First-principles data

* Mn3CaBr8 (R-3m): r2SCAN+U+rVV10 field gradient Vzz (Ca) 0.61 ×10²¹ V/m², field gradient's asymmetry (Ca) 0.00, quadrupole coupling size (Ca) 0.605 MHz, highest NQR line (Ca) 0.130 MHz, field gradient Vzz (Mn) 0.79 ×10²¹ V/m², field gradient's asymmetry (Mn) 0.85
* Zn2Cu (Cmcm): DFT (r2SCAN) field gradient Vzz (Cu) 0.46 ×10²¹ V/m², field gradient's asymmetry (Cu) 0.79, quadrupole coupling size (Cu) 2.45 MHz, highest NQR line (Cu) 1.35 MHz, field gradient Vzz (Zn) -0.49 ×10²¹ V/m², field gradient's asymmetry (Zn) 0.70